[HSE06 ΔSCF on r2SCAN geometries] underdense amorphous InGaZnO4 of density 5.24 g/cm³, O atom (neighbours In at 2.13 Å (which has 5 O), In at 2.15 Å (6 O), In at 2.16 Å (6 O)), quenched sample no. 2, free of defects (remark: not checked against measurements; a learned potential made the glass): O 1s core-level shift (CLS) from the mean O binding energy in the pristine film = -0.61 eV